According to binary-encounter-Bethe (BEB) theory on G0W0 levels//ωB97X-D3(BJ), gaseous IrHCl3 (name: trichlorohydridoiridium) (remark: not checked against measurements) has a total electron-impact ionization cross section at 10 eV of 0.0301 Å², a total electron-impact ionization cross section at 12 eV of 0.556 Å², a total electron-impact ionization cross section at 15 eV of 2.53 Å², a total electron-impact ionization cross section at 20 eV of 6.70 Å², a total electron-impact ionization cross section at 30 eV of 12.0 Å² and a total electron-impact ionization cross section at 50 eV of 16.0 Å².
At the binary-encounter-Bethe (BEB) theory on G0W0 levels//ωB97X-D3(BJ) level, gaseous AsMe2(SiMe3) (name: dimethyl(trimethylsilyl)arsine) (remark: not checked against measurements) shows a total electron-impact ionization cross section at 10 eV of 0.568 Å², a total electron-impact ionization cross section at 12 eV of 1.78 Å², a total electron-impact ionization cross section at 15 eV of 4.47 Å², a total electron-impact ionization cross section at 20 eV of 10.5 Å², a total electron-impact ionization cross section at 30 eV of 18.4 Å² and a total electron-impact ionization cross section at 50 eV of 23.9 Å².
At the binary-encounter-Bethe (BEB) theory on Hartree-Fock orbitals with an ωB97M-V threshold level, gaseous InMe2(OSiMe3) (name: dimethyl(trimethylsiloxo)indium) (remark: not checked against measurements) shows a total electron-impact ionization cross section at 10 eV of 0.208 Å², a total electron-impact ionization cross section at 12 eV of 1.02 Å² and a total electron-impact ionization cross section at 15 eV of 2.86 Å².
According to binary-encounter-Bethe (BEB) theory on G0W0 levels//ωB97X-D3(BJ), gaseous SeMe(SH) (name: methyl(sulfanyl)selenium) (remark: not checked against measurements) has a total electron-impact ionization cross section at 10 eV of 0.309 Å², a total electron-impact ionization cross section at 12 eV of 1.19 Å², a total electron-impact ionization cross section at 15 eV of 2.87 Å², a total electron-impact ionization cross section at 20 eV of 5.80 Å², a total electron-impact ionization cross section at 30 eV of 9.53 Å² and a total electron-impact ionization cross section at 50 eV of 12.0 Å².
According to binary-encounter-Bethe (BEB) theory on G0W0 levels//ωB97X-D3(BJ), gaseous B(SH)2 (name: bis(sulfanyl)boron) (remark: not checked against measurements) has a total electron-impact ionization cross section at 10 eV of 0.214 Å², a total electron-impact ionization cross section at 12 eV of 0.833 Å², a total electron-impact ionization cross section at 15 eV of 2.34 Å², a total electron-impact ionization cross section at 20 eV of 4.94 Å², a total electron-impact ionization cross section at 30 eV of 8.20 Å² and a total electron-impact ionization cross section at 50 eV of 10.3 Å².
At the binary-encounter-Bethe (BEB) theory on G0W0 levels//ωB97X-D3(BJ) level, gaseous WBr6 (name: tungsten hexabromide) (remark: not checked against measurements) shows a total electron-impact ionization cross section at 10 eV of 0.0616 Å², a total electron-impact ionization cross section at 12 eV of 2.39 Å², a total electron-impact ionization cross section at 15 eV of 7.81 Å², a total electron-impact ionization cross section at 20 eV of 16.1 Å², a total electron-impact ionization cross section at 30 eV of 25.5 Å² and a total electron-impact ionization cross section at 50 eV of 31.4 Å².
At the binary-encounter-Bethe (BEB) theory on G0W0 levels//ωB97X-D3(BJ) level, gaseous MoClBr4 (name: tetrabromochloromolybdenum) (remark: not checked against measurements) shows a total electron-impact ionization cross section at 10 eV of 0.135 Å², a total electron-impact ionization cross section at 12 eV of 1.68 Å², a total electron-impact ionization cross section at 15 eV of 5.88 Å², a total electron-impact ionization cross section at 20 eV of 12.5 Å², a total electron-impact ionization cross section at 30 eV of 20.3 Å² and a total electron-impact ionization cross section at 50 eV of 25.4 Å².
At the binary-encounter-Bethe (BEB) theory on Hartree-Fock orbitals with an ωB97M-V threshold level, gaseous NbPhF4 (name: tetrafluoro(phenyl)niobium) (remark: not checked against measurements) shows a total electron-impact ionization cross section at 10 eV of 0.0501 Å², a total electron-impact ionization cross section at 12 eV of 0.637 Å², a total electron-impact ionization cross section at 15 eV of 1.70 Å², a total electron-impact ionization cross section at 20 eV of 4.37 Å², a total electron-impact ionization cross section at 30 eV of 10.1 Å² and a total electron-impact ionization cross section at 50 eV of 15.7 Å².
According to binary-encounter-Bethe (BEB) theory on Hartree-Fock orbitals with an ωB97M-V threshold, gaseous P(SMe)3 (name: tris(methanethiolato)phosphine) (remark: not checked against measurements) has a total electron-impact ionization cross section at 10 eV of 0.581 Å², a total electron-impact ionization cross section at 12 eV of 2.04 Å², a total electron-impact ionization cross section at 15 eV of 4.85 Å², a total electron-impact ionization cross section at 20 eV of 10.1 Å², a total electron-impact ionization cross section at 30 eV of 17.2 Å² and a total electron-impact ionization cross section at 50 eV of 22.4 Å².
According to binary-encounter-Bethe (BEB) theory on G0W0 levels//ωB97X-D3(BJ), gaseous Si(OH)2 (name: dihydroxosilicon) (remark: not checked against measurements) has a total electron-impact ionization cross section at 10 eV of 0.0361 Å², a total electron-impact ionization cross section at 12 eV of 0.359 Å², a total electron-impact ionization cross section at 15 eV of 1.07 Å², a total electron-impact ionization cross section at 20 eV of 2.54 Å², a total electron-impact ionization cross section at 30 eV of 4.70 Å² and a total electron-impact ionization cross section at 50 eV of 6.56 Å².
At the binary-encounter-Bethe (BEB) theory on G0W0 levels//ωB97X-D3(BJ) level, gaseous IrBr(CO)2 (name: bromodicarbonyliridium) (remark: not checked against measurements) shows a total electron-impact ionization cross section at 10 eV of 0.105 Å², a total electron-impact ionization cross section at 12 eV of 1.01 Å², a total electron-impact ionization cross section at 15 eV of 3.01 Å², a total electron-impact ionization cross section at 20 eV of 6.24 Å², a total electron-impact ionization cross section at 30 eV of 11.1 Å² and a total electron-impact ionization cross section at 50 eV of 15.0 Å².
According to binary-encounter-Bethe (BEB) theory on Hartree-Fock orbitals with an ωB97M-V threshold, gaseous Hf(OMe)4(thf) (name: tetramethoxo(tetrahydrofuran)hafnium) (remark: not checked against measurements) has a total electron-impact ionization cross section at 10 eV of 0.167 Å², a total electron-impact ionization cross section at 12 eV of 0.804 Å², a total electron-impact ionization cross section at 15 eV of 3.23 Å², a total electron-impact ionization cross section at 20 eV of 9.42 Å², a total electron-impact ionization cross section at 30 eV of 19.8 Å² and a total electron-impact ionization cross section at 50 eV of 29.3 Å².
According to binary-encounter-Bethe (BEB) theory on G0W0 levels//ωB97X-D3(BJ), gaseous P(NH2)3 (name: triaminophosphine) (remark: not checked against measurements) has a total electron-impact ionization cross section at 10 eV of 0.340 Å², a total electron-impact ionization cross section at 12 eV of 1.08 Å², a total electron-impact ionization cross section at 15 eV of 2.48 Å², a total electron-impact ionization cross section at 20 eV of 4.96 Å², a total electron-impact ionization cross section at 30 eV of 8.62 Å² and a total electron-impact ionization cross section at 50 eV of 11.6 Å².
At the binary-encounter-Bethe (BEB) theory on Hartree-Fock orbitals with an ωB97M-V threshold level, gaseous Mg(OH)(acac) (name: (acetylacetonato)(hydroxo)magnesium) (remark: not checked against measurements) shows a total electron-impact ionization cross section at 10 eV of 0.166 Å², a total electron-impact ionization cross section at 12 eV of 0.581 Å², a total electron-impact ionization cross section at 15 eV of 1.75 Å², a total electron-impact ionization cross section at 20 eV of 4.99 Å², a total electron-impact ionization cross section at 30 eV of 10.5 Å² and a total electron-impact ionization cross section at 50 eV of 15.6 Å².
According to binary-encounter-Bethe (BEB) theory on G0W0 levels//ωB97X-D3(BJ), gaseous ZrCl3(NMe2) (name: trichloro(dimethylamido)zirconium) (remark: not checked against measurements) has a total electron-impact ionization cross section at 10 eV of 0.0507 Å², a total electron-impact ionization cross section at 12 eV of 0.422 Å², a total electron-impact ionization cross section at 15 eV of 3.27 Å², a total electron-impact ionization cross section at 20 eV of 8.67 Å², a total electron-impact ionization cross section at 30 eV of 15.9 Å² and a total electron-impact ionization cross section at 50 eV of 21.7 Å².
According to binary-encounter-Bethe (BEB) theory on G0W0 levels//ωB97X-D3(BJ), gaseous Hf(OMe)4(CO) (name: carbonyltetramethoxohafnium) (remark: not checked against measurements) has a total electron-impact ionization cross section at 10 eV of 0.0307 Å², a total electron-impact ionization cross section at 12 eV of 1.14 Å², a total electron-impact ionization cross section at 15 eV of 3.27 Å², a total electron-impact ionization cross section at 20 eV of 8.88 Å², a total electron-impact ionization cross section at 30 eV of 17.3 Å² and a total electron-impact ionization cross section at 50 eV of 24.9 Å².
According to binary-encounter-Bethe (BEB) theory on G0W0 levels//ωB97X-D3(BJ), gaseous In(SH)2 (name: bis(sulfanyl)indium) (remark: not checked against measurements) has a total electron-impact ionization cross section at 10 eV of 0.333 Å², a total electron-impact ionization cross section at 12 eV of 1.56 Å², a total electron-impact ionization cross section at 15 eV of 3.70 Å², a total electron-impact ionization cross section at 20 eV of 6.84 Å², a total electron-impact ionization cross section at 30 eV of 10.5 Å² and a total electron-impact ionization cross section at 50 eV of 13.1 Å².
At the binary-encounter-Bethe (BEB) theory on G0W0 levels//ωB97X-D3(BJ) level, gaseous SiH(OH)2 (name: hydridodihydroxosilicon) (remark: not checked against measurements) shows a total electron-impact ionization cross section at 10 eV of 0.186 Å², a total electron-impact ionization cross section at 12 eV of 0.405 Å², a total electron-impact ionization cross section at 15 eV of 1.03 Å², a total electron-impact ionization cross section at 20 eV of 2.55 Å², a total electron-impact ionization cross section at 30 eV of 4.85 Å² and a total electron-impact ionization cross section at 50 eV of 6.86 Å².
According to binary-encounter-Bethe (BEB) theory on G0W0 levels//ωB97X-D3(BJ), gaseous GeH3Ph (name: phenylgermane) (remark: not checked against measurements) has a total electron-impact ionization cross section at 10 eV of 0.229 Å², a total electron-impact ionization cross section at 12 eV of 1.02 Å², a total electron-impact ionization cross section at 15 eV of 3.37 Å², a total electron-impact ionization cross section at 20 eV of 7.64 Å², a total electron-impact ionization cross section at 30 eV of 13.7 Å² and a total electron-impact ionization cross section at 50 eV of 18.1 Å².
According to binary-encounter-Bethe (BEB) theory on G0W0 levels//ωB97X-D3(BJ), gaseous NbF4 (name: niobium tetrafluoride) (remark: not checked against measurements) has a total electron-impact ionization cross section at 10 eV of 0.0581 Å², a total electron-impact ionization cross section at 12 eV of 0.170 Å², a total electron-impact ionization cross section at 15 eV of 0.318 Å², a total electron-impact ionization cross section at 20 eV of 1.61 Å², a total electron-impact ionization cross section at 30 eV of 4.23 Å² and a total electron-impact ionization cross section at 50 eV of 6.98 Å².
According to binary-encounter-Bethe (BEB) theory on Hartree-Fock orbitals with an ωB97M-V threshold, gaseous Co(EtCp)(OH) (name: (ethylcyclopentadienyl)(hydroxo)cobalt) (remark: not checked against measurements; its ionization threshold is unsure) has a total electron-impact ionization cross section at 10 eV of 0.435 Å², a total electron-impact ionization cross section at 12 eV of 1.13 Å², a total electron-impact ionization cross section at 15 eV of 2.65 Å², a total electron-impact ionization cross section at 20 eV of 6.46 Å², a total electron-impact ionization cross section at 30 eV of 12.5 Å² and a total electron-impact ionization cross section at 50 eV of 18.0 Å².
At the binary-encounter-Bethe (BEB) theory on G0W0 levels//ωB97X-D3(BJ) level, gaseous AuMe2 (name: dimethylgold) (remark: not checked against measurements) shows a total electron-impact ionization cross section at 10 eV of 0.194 Å², a total electron-impact ionization cross section at 12 eV of 0.869 Å², a total electron-impact ionization cross section at 15 eV of 2.52 Å², a total electron-impact ionization cross section at 20 eV of 5.72 Å², a total electron-impact ionization cross section at 30 eV of 9.93 Å² and a total electron-impact ionization cross section at 50 eV of 13.2 Å².
At the binary-encounter-Bethe (BEB) theory on G0W0 levels//ωB97X-D3(BJ) level, gaseous Se(OMe)2 (name: dimethoxoselenium) (remark: not checked against measurements) shows a total electron-impact ionization cross section at 10 eV of 0.252 Å², a total electron-impact ionization cross section at 12 eV of 0.803 Å², a total electron-impact ionization cross section at 15 eV of 2.08 Å², a total electron-impact ionization cross section at 20 eV of 4.88 Å², a total electron-impact ionization cross section at 30 eV of 9.13 Å² and a total electron-impact ionization cross section at 50 eV of 12.8 Å².
At the binary-encounter-Bethe (BEB) theory on Hartree-Fock orbitals with an ωB97M-V threshold level, gaseous Te(NH2)(NHtBu) (name: amido(tert-butylamido)tellurium) (remark: not checked against measurements) shows a total electron-impact ionization cross section at 10 eV of 0.702 Å², a total electron-impact ionization cross section at 12 eV of 1.61 Å², a total electron-impact ionization cross section at 15 eV of 3.59 Å², a total electron-impact ionization cross section at 20 eV of 7.86 Å², a total electron-impact ionization cross section at 30 eV of 14.1 Å² and a total electron-impact ionization cross section at 50 eV of 19.1 Å².
At the binary-encounter-Bethe (BEB) theory on G0W0 levels//ωB97X-D3(BJ) level, gaseous Si(iPr)Cl2 (name: dichloro(isopropyl)silicon) (remark: not checked against measurements) shows a total electron-impact ionization cross section at 10 eV of 0.178 Å², a total electron-impact ionization cross section at 12 eV of 0.534 Å², a total electron-impact ionization cross section at 15 eV of 2.62 Å², a total electron-impact ionization cross section at 20 eV of 7.17 Å², a total electron-impact ionization cross section at 30 eV of 13.4 Å² and a total electron-impact ionization cross section at 50 eV of 18.1 Å².
According to binary-encounter-Bethe (BEB) theory on G0W0 levels//ωB97X-D3(BJ), gaseous SiH3(NEtMe) (name: (ethylmethylamino)silane) (remark: not checked against measurements) has a total electron-impact ionization cross section at 10 eV of 0.197 Å², a total electron-impact ionization cross section at 12 eV of 0.509 Å², a total electron-impact ionization cross section at 15 eV of 2.06 Å², a total electron-impact ionization cross section at 20 eV of 5.70 Å², a total electron-impact ionization cross section at 30 eV of 11.0 Å² and a total electron-impact ionization cross section at 50 eV of 15.0 Å².
According to binary-encounter-Bethe (BEB) theory on G0W0 levels//ωB97X-D3(BJ), gaseous RhBr3 (name: rhodium tribromide) (remark: not checked against measurements; a ground state's spin is unsure) has a total electron-impact ionization cross section at 10 eV of 0.0897 Å², a total electron-impact ionization cross section at 12 eV of 1.30 Å², a total electron-impact ionization cross section at 15 eV of 4.34 Å², a total electron-impact ionization cross section at 20 eV of 8.89 Å², a total electron-impact ionization cross section at 30 eV of 14.3 Å² and a total electron-impact ionization cross section at 50 eV of 18.2 Å².
According to binary-encounter-Bethe (BEB) theory on Hartree-Fock orbitals with an ωB97M-V threshold, gaseous SeMe(OSiMe3) (name: methyl(trimethylsiloxo)selenium) (remark: not checked against measurements) has a total electron-impact ionization cross section at 10 eV of 0.470 Å², a total electron-impact ionization cross section at 12 eV of 1.08 Å², a total electron-impact ionization cross section at 15 eV of 2.70 Å², a total electron-impact ionization cross section at 20 eV of 7.18 Å², a total electron-impact ionization cross section at 30 eV of 13.6 Å² and a total electron-impact ionization cross section at 50 eV of 18.8 Å².
According to binary-encounter-Bethe (BEB) theory on G0W0 levels//ωB97X-D3(BJ), gaseous Hf(SiH3)4 (name: tetrakis(silyl)hafnium) (remark: not checked against measurements) has a total electron-impact ionization cross section at 10 eV of 0.457 Å², a total electron-impact ionization cross section at 12 eV of 1.88 Å², a total electron-impact ionization cross section at 15 eV of 6.23 Å², a total electron-impact ionization cross section at 20 eV of 12.9 Å², a total electron-impact ionization cross section at 30 eV of 20.8 Å² and a total electron-impact ionization cross section at 50 eV of 24.8 Å².
At the binary-encounter-Bethe (BEB) theory on G0W0 levels//ωB97X-D3(BJ) level, gaseous GaCpMe2 (name: (cyclopentadienyl)dimethylgallium) (remark: not checked against measurements) shows a total electron-impact ionization cross section at 10 eV of 0.612 Å², a total electron-impact ionization cross section at 12 eV of 1.67 Å², a total electron-impact ionization cross section at 15 eV of 4.07 Å², a total electron-impact ionization cross section at 20 eV of 8.98 Å², a total electron-impact ionization cross section at 30 eV of 15.9 Å² and a total electron-impact ionization cross section at 50 eV of 21.3 Å².
At the binary-encounter-Bethe (BEB) theory on G0W0 levels//ωB97X-D3(BJ) level, gaseous PH2(SMe) (name: (methanethiolato)phosphine) (remark: not checked against measurements) shows a total electron-impact ionization cross section at 10 eV of 0.121 Å², a total electron-impact ionization cross section at 12 eV of 0.924 Å², a total electron-impact ionization cross section at 15 eV of 2.45 Å², a total electron-impact ionization cross section at 20 eV of 5.31 Å², a total electron-impact ionization cross section at 30 eV of 9.08 Å² and a total electron-impact ionization cross section at 50 eV of 11.6 Å².
According to binary-encounter-Bethe (BEB) theory on G0W0 levels//ωB97X-D3(BJ), gaseous Si(vinyl)F (name: fluoro(vinyl)silicon) (remark: not checked against measurements) has a total electron-impact ionization cross section at 10 eV of 0.137 Å², a total electron-impact ionization cross section at 12 eV of 0.615 Å², a total electron-impact ionization cross section at 15 eV of 1.58 Å², a total electron-impact ionization cross section at 20 eV of 3.51 Å², a total electron-impact ionization cross section at 30 eV of 6.46 Å² and a total electron-impact ionization cross section at 50 eV of 8.82 Å².